Simulation summary

PBE0-D3(BJ)//ωB97X-D3(BJ) predicts that the reactant complex of the gas-phase ligand exchange Ni(tmeda)Cl2 + AlH3 → NiH(tmeda)Cl + AlH2Cl (triplet; tmeda: tetramethylethylenediamine) (remark: not checked against measurements) has a relative enthalpy ΔH at 298 K (isolated reactants taken as zero) of -99.8 kJ mol⁻¹.
ωB97M-V//ωB97X-D3(BJ) gives an intermediate complex in the ligand exchange SiF4 + Al(CH3)2Cl → SiClF3 + Al(CH3)2F in the gas phase (singlet state, old and new bonds both present) (remark: not checked against measurements) a relative enthalpy ΔH at 298 K (isolated reactants taken as zero) of 8.4 kJ mol⁻¹.
r²SCAN-D4//ωB97X-D3(BJ) gives the entrance-channel complex of the gas-phase Mo(CO)5 + Si(NH2)(OSiH3)3 → MoH(NHSi(OSiH3)3)(CO)5 reaction (singlet; second reactant: a molecular model of an amino group on oxide; surface modeled: silicon oxynitride) (remark: not checked against measurements) a relative enthalpy ΔH at 298 K (isolated reactants taken as zero) of -118.7 kJ mol⁻¹.
r²SCAN-D4//ωB97X-D3(BJ) gives the reactant complex of the gas-phase protolysis WCl5 + HCOOH → W(HCOO)Cl4 + HCl (doublet) (remark: not checked against measurements; strong spin-orbit coupling is left out) a relative enthalpy ΔH at 298 K (isolated reactants taken as zero) of -85.4 kJ mol⁻¹.
ωB97M-V//ωB97X-D3(BJ) gives an intermediate in the gas-phase protonolysis reaction TiBr4 + N2H4 → Ti(NH2NH)Br3 + HBr (2S + 1 = 1, sole reacting bonds: old H-N, new Ti-N) (remark: not checked against measurements) a relative enthalpy ΔH at 298 K (isolated reactants taken as zero) of -4.5 kJ mol⁻¹.
PBE0-D3(BJ)//ωB97X-D3(BJ) predicts that the product complex of the gas-phase abstraction MoH2Cp2 + Cl → MoHCp2 + HCl (spin multiplicity 2) (remark: not checked against measurements) has a relative enthalpy ΔH at 298 K (isolated reactants taken as zero) of -188.8 kJ mol⁻¹.
r²SCAN-D4//ωB97X-D3(BJ) gives the reactant complex (RC) for MoOCl4 + Si(OH)(OSiH3)3 → MoO(OSi(OSiH3)3)Cl3 + HCl in the gas phase (singlet; second reactant: a molecular model of a lone silanol; surface modeled: silica) (remark: not checked against measurements) a relative enthalpy ΔH at 298 K (isolated reactants taken as zero) of -62.7 kJ mol⁻¹.
PW6B95-D3(BJ)//ωB97X-D3(BJ) predicts that the reactant complex of the gas-phase reaction Mo(cyclo[CH2CHCHCHCHCHCH])(CO)2 + HOSiH2OSiH2OH → MoH(cyclo[CH2CHCHCHCHCHCH])(OSiH2OSiH2OH)(CO)2 (singlet; second reactant: a molecular model of a pair of neighbouring silanols; surface modeled: silica) (remark: not checked against measurements) has a relative enthalpy ΔH at 298 K (isolated reactants taken as zero) of -112.8 kJ mol⁻¹.